Calculated properties

Calculations on Ti₃VN₄ (space group No. 65) with GFN1-xTB (tight binding) (remark: without LO-TO splitting) yield a highest optical phonon frequency at Γ of 486 1/cm.
Calculations on C₁₆H₂₄Br₄CuN₂ (space group No. 5) with rVV10 (remark: without LO-TO splitting) yield a highest optical phonon frequency at Γ of 3191 1/cm.
Calculations on ScMnGa (space group No. 129) with DFT-PBEsol (remark: without LO-TO splitting) yield a highest optical phonon frequency at Γ of 262 1/cm.
Calculations on ScZn₃AlO₆ (space group No. 160) with SevenNet-0 (machine-learned potential) (remark: without LO-TO splitting) yield a highest optical phonon frequency at Γ of 656 1/cm.
Calculations on Fe₃Ir (space group No. 71) with MACE-MPA-0 (machine-learned potential) (remark: without LO-TO splitting) yield a highest optical phonon frequency at Γ of 255 1/cm.
With DFT-HSE06, we obtain for La₃Pd₂ (space group No. 139) (remark: doubtful: it relaxed to a cell whose proportions differ from the given one's by over 8%; without LO-TO splitting) a highest optical phonon frequency at Γ of 111 1/cm.
Calculations on Mg₂PbSe₂Te (space group No. 36) with PET-MAD-S 1.6 (machine-learned potential) (remark: doubtful: it relaxed to a cell whose proportions differ from the given one's by over 8%; without LO-TO splitting) yield a highest optical phonon frequency at Γ of 297 1/cm.
Calculations on ordered Ge₀.₈₇₅Si₀.₁₂₅ (space group No. 115) (uniaxially strained by +1% along [100]) with PET-OMAD-S (machine-learned potential) (remark: without LO-TO splitting) yield a highest optical phonon frequency at Γ of 377 1/cm.